Computed values

DFT (r2SCAN) gives Mn4InGaC2 in P-6m2 an avg. Bader charge (Mn) of 0.83 e, an avg. Bader charge (In) of -0.22 e, an avg. Bader charge (Ga) of -0.31 e and an avg. Bader charge (C) of -1.39 e.

r²SCAN+U gives the magnesium chromium tungsten oxide Mg2CrWO6 in P1, #1 an electron band mass of 3.40 m_e.

DFT (r2SCAN) predicts that intermetallic Ba2PdAu3 in Pmm2, #25 has a Ba 5p PDOS per atom integrated over occupied states of 6.0, a barium 5p band centre (filled states only, Fermi level at zero) of -13.73 eV, a Pd 4d PDOS per atom integrated over occupied states of 9.6, a palladium 4d band centre (filled states only, Fermi level at zero) of -2.15 eV, an Au 5d PDOS per atom integrated over occupied states of 9.8 and a gold 5d band centre (filled states only, Fermi level at zero) of -4.31 eV.

DFT (r2SCAN) predicts that intermetallic SrAuIn4 in Cmcm, #63 has an unscreened Drude plasma energy of 4.72 eV, a lowest principal unscreened plasma frequency of 4.36 eV, a position of the lowest plasmon resonance of 11.20 eV, a plasmonic FOM (−Re ε/Im ε) at 633 nm of 0.73, a percentage of solar radiation absorbed by an opaque slab of 28 % and a visible transmittance T_vis at a film thickness of 10 nm of 20 %.

r²SCAN+rVV10 gives PbSn3Se4 in Cmmm an average Bader volume per Pb atom of 25.3 Å³, an average Bader volume per Sn atom of 23.7 Å³ and an average Bader volume per Se atom of 30.6 Å³.

DFT (r2SCAN) gives Na6CeO5 in I4mm an E_above_hull of 5 meV atom⁻¹, a cohesive energy E_c of 4.06 eV atom⁻¹ and a calculated density of 3.51 g/cm3.

r²SCAN+rVV10 predicts that K2ZnSe2 in Ibam has a principal EFG component V_zz at the K site of -1.09 ×10²¹ V/m², a K quadrupolar asymmetry parameter η_Q of 0.71, a modulus of the potassium nuclear quadrupole coupling e²Qq/h of 1.59 MHz, a maximum potassium nuclear quadrupole resonance (NQR) frequency of 0.860 MHz, a principal EFG component V_zz at the Zn site of -0.81 ×10²¹ V/m² and a Zn quadrupolar asymmetry parameter η_Q of 0.69.

DFT (r2SCAN) gives the strontium copper plutonium sulfide SrCuPuS4 in P21/m, #11 a d_NN(Cu–S) of 2.25 Å, a d_NN(Pu–S) of 2.71 Å and a d_NN(Sr–S) of 2.94 Å.